DFT results

We ran r2SCAN meta-GGA on Mn6Cu2Ga (space group I4/mmm, No. 139) and found that its density is 7.07 g/cm³, its energy above competing phases is 9 meV/atom, its cohesive energy is 3.47 eV/atom and its states at Fermi level is 0.26 per eV per atom.